With DFT (PBEsol), we obtain for Rh₃Al₃Si (space group R-3m, #166) a formation energy of -0.81 eV/atom.